Calculated properties

Ti3Pd4 (space group R-3); r2SCAN meta-GGA; 3d orbital population per Ti atom (occupied states): 2.7; Ti 3d-band center vs. E$_{F}$ (occupied states): -2.27 eV; 4d orbital population per Pd atom (occupied states): 9.2; Pd 4d-band center vs. E$_{F}$ (occupied states): -3.95 eV
BaCrCoP$_{2}$ (space group I-4m2); r2SCAN meta-GGA; average interband ε₂ between 800 and 2500 nm: 14
Rb$_{3}$Mg$_{2}$PaSe$_{6}$ (space group C2/m); r2SCAN+rVV10; mean Bader effective charge Q$_{B}$ of Rb: 0.78 e; mean Bader effective charge Q$_{B}$ of Mg: 1.69 e; mean Bader effective charge Q$_{B}$ of Pa: 2.22 e; mean Bader effective charge Q$_{B}$ of Se: -1.32 e
MnZrO3 (space group P63cm); r2SCAN+U; calculated bandgap: 2.50 eV
Ba$_{3}$Sr$_{3}$Ag$_{2}$Au (space group P-62m); r2SCAN meta-GGA; Sr–Au nearest-neighbor distance: 3.38 angstrom; Sr–Ag nearest-neighbor distance: 3.43 angstrom; Ba–Au nearest-neighbor distance: 3.61 angstrom
BaIrCu2 (space group R3m); r2SCAN meta-GGA; unscreened Drude plasma energy: 3.96 eV; lowest unscreened intraband plasma energy over electric-field directions: 2.13 eV; lowest bulk plasmon energy: 16.90 eV; solar absorptivity of the opaque material: 48 %; visible light transmittance of a 10 nm film: 30 %; width of the hyperbolic frequency range: 0.00 eV
CaAg$_{2}$Zn (space group Pnma); r2SCAN meta-GGA; Ag–Zn nearest-neighbor distance: 2.63 angstrom; Ca–Zn nearest-neighbor distance: 3.04 angstrom
Na$_{2}$(OH)F (space group P2$_{1}$/m); r2SCAN+rVV10; DOS effective mass m$_{d}$* of the conduction band: 0.54 m0; effective density of states at the conduction band edge at 300 K: 9.9e+18 cm^-3; CB1–CB2 separation: 3.38 eV; m$_{h}$*: 3.1 m0; hole DOS effective mass: 7.8 m0; effective density of states at the valence band edge at 300 K: 5.5e+20 cm^-3